r2SCAN + transition-state theory predicts that H interstitial in an amorphous In-Zn mixed oxide (In:Zn = 1:5 by moles of metal) (sample average) (remark: a learned potential made the glass; the activation energy is too high, to judge by measurements) has an activation energy of the defect's diffusivity (charge +1, 100 to 400 °C) of 1.09 eV.
r2SCAN + transition-state theory predicts that oxygen vacancy in amorphous InGaZnO4 (cooling rate 270 K/ps) (model 6 (168 atoms/cell)) (remark: a learned potential made the glass; not checked against measurements) has an activation energy of the defect's diffusivity (charge +2, 100 to 400 °C) of 1.36 eV and a log10 of the diffusivity's Arrhenius prefactor in cm²/s (charge +2, 100 to 400 °C) of -0.5.
r2SCAN + transition-state theory gives an O vacancy in amorphous In-Ga-Zn oxide (In:Ga:Zn = 1:3:6) (154-atom sample no. 4) (remark: a learned potential made the glass; not checked against measurements; corrected for the glass's own relaxation) an activation energy of the defect's diffusivity (charge +2, 100 to 400 °C) of 1.05 eV and a log10 of the diffusivity's Arrhenius prefactor in cm²/s (charge +2, 100 to 400 °C) of -1.0.
HISS + transition-state theory with r2SCAN prefactors predicts that H interstitial in an amorphous In-Zn mixed oxide (In:Zn = 1:3 by moles of metal) (model 2 (153 atoms/cell)) (remark: a learned potential made the glass; the activation energy is too high, to judge by measurements) has an activation energy of the defect's diffusivity (charge +1, 100 to 400 °C) of 1.55 eV and a log10 of the diffusivity's Arrhenius prefactor in cm²/s (charge +1, 100 to 400 °C) of -0.4.
HISS + transition-state theory with r2SCAN prefactors predicts that an O vacancy in amorphous In-Zn oxide (In:Zn = 1:1) (162-atom sample no. 5) (remark: a learned potential made the glass; not checked against measurements; the highest saddle's energy is only estimated; corrected for the glass's own relaxation) has an activation energy of the defect's diffusivity (charge +2, 100 to 400 °C) of 1.26 eV and a log10 of the diffusivity's Arrhenius prefactor in cm²/s (charge +2, 100 to 400 °C) of -2.2.
HSE06 (relaxed in HSE06) + transition-state theory with r2SCAN prefactors predicts that amorphous indium gallium zinc oxide (In:Ga:Zn = 5:1:6 in atomic ratio) with interstitial hydrogen (model 7 (162 atoms/cell)) (remark: a learned potential made the glass; the activation energy is too high, to judge by measurements) has an activation energy of the defect's diffusivity (charge +1, 100 to 400 °C) of 1.10 eV and a log10 of the diffusivity's Arrhenius prefactor in cm²/s (charge +1, 100 to 400 °C) of -1.5.
HISS + transition-state theory with r2SCAN prefactors gives interstitial H in amorphous In-Ga-Zn oxide (In:Ga:Zn = 2:1:1) (171-atom sample no. 4) (remark: a learned potential made the glass; the activation energy is too high, to judge by measurements) an activation energy of the defect's diffusivity (charge +1, 100 to 400 °C) of 1.12 eV and a log10 of the diffusivity's Arrhenius prefactor in cm²/s (charge +1, 100 to 400 °C) of -2.6.
DD-PBE0 + transition-state theory with r2SCAN prefactors predicts that V_O defect in amorphous In-Ga-Zn oxide, In/Ga/Zn = 3/2/1 (model 7 (174 atoms/cell)) (remark: a learned potential made the glass; not checked against measurements) has an activation energy of the defect's diffusivity (charge +2, 100 to 400 °C) of 1.10 eV and a log10 of the diffusivity's Arrhenius prefactor in cm²/s (charge +2, 100 to 400 °C) of -1.9.
DD-PBE0 + transition-state theory with r2SCAN prefactors gives O vacancy in amorphous Ga–Zn–O with a cation ratio Ga:Zn of 5:1 (model 4 (174 atoms/cell)) (remark: a learned potential made the glass; not checked against measurements) an activation energy of the defect's diffusivity (charge +2, 100 to 400 °C) of 1.42 eV and a log10 of the diffusivity's Arrhenius prefactor in cm²/s (charge +2, 100 to 400 °C) of -1.6.
HSE06 (relaxed in HSE06) + transition-state theory with r2SCAN prefactors predicts that O vacancy in amorphous Ga–Zn–O with a cation ratio Ga:Zn of 1:1 (model 4 (162 atoms/cell)) (remark: a learned potential made the glass; not checked against measurements; corrected for the glass's own relaxation) has an activation energy of the defect's diffusivity (charge +2, 100 to 400 °C) of 1.85 eV and a log10 of the diffusivity's Arrhenius prefactor in cm²/s (charge +2, 100 to 400 °C) of -1.1.
r2SCAN + transition-state theory gives O vacancy in amorphous Ga–Zn–O with a cation ratio Ga:Zn of 1:2 (sample average) (remark: a learned potential made the glass; not checked against measurements) an activation energy of the defect's diffusivity (charge +2, 100 to 400 °C) of 1.45 eV.
DD-PBE0 + transition-state theory with r2SCAN prefactors predicts that vacant O site in amorphous In2O3 (model 3 (180 atoms/cell)) (remark: a learned potential made the glass; not checked against measurements) has an activation energy of the defect's diffusivity (charge +2, 100 to 400 °C) of 1.12 eV and a log10 of the diffusivity's Arrhenius prefactor in cm²/s (charge +2, 100 to 400 °C) of -2.1.
HSE06 (relaxed in HSE06) + transition-state theory with r2SCAN prefactors gives interstitial H in amorphous In-Ga oxide (In:Ga = 3:1) (180-atom sample no. 6) (remark: a learned potential made the glass; the activation energy is too high, to judge by measurements) an activation energy of the defect's diffusivity (charge +1, 100 to 400 °C) of 0.92 eV and a log10 of the diffusivity's Arrhenius prefactor in cm²/s (charge +1, 100 to 400 °C) of -2.7.
HSE06 + transition-state theory with r2SCAN prefactors gives H interstitial in an amorphous Ga-Zn mixed oxide (Ga:Zn = 2:1 by moles of metal) (sample average) (remark: a learned potential made the glass; the activation energy is too high, to judge by measurements) an activation energy of the defect's diffusivity (charge +1, 100 to 400 °C) of 1.21 eV.
r2SCAN + transition-state theory gives an O vacancy in amorphous Ga2O3 (180-atom sample no. 3) (remark: a learned potential made the glass; not checked against measurements) an activation energy of the defect's diffusivity (charge +2, 100 to 400 °C) of 1.51 eV and a log10 of the diffusivity's Arrhenius prefactor in cm²/s (charge +2, 100 to 400 °C) of -2.2.
HSE06 + transition-state theory with r2SCAN prefactors gives amorphous indium gallium zinc oxide (In:Ga:Zn = 1:2:1 in atomic ratio) with interstitial hydrogen (sample average) (remark: a learned potential made the glass; the activation energy is too high, to judge by measurements) an activation energy of the defect's diffusivity (charge +1, 100 to 400 °C) of 1.31 eV.